DFT results

DFT-PBEsol run on β-B4LaO12Sc3 (No. 155) finished: cell length a = 9.822 Å, unit cell dimension c = 7.921 Å, crystallographic density Dx = 3.832 g cm⁻³, average nearest-neighbour interatomic distance = 1.535 Å, shortest bond length from O to its first coordination sphere = 1.377 Å, maximum first-shell bond length around oxygen = 1.384 Å [measured: B4LaO12Sc3 (monoclinic, C2/c): density = 3.8 g/cm³ (single crystal, undoped)]
DFT-PBE run on ordered In0.5GaAl0.5O3 (No. 8), under biaxial strain of -1% in the (010) plane finished: electron effective mass = 0.25 m_0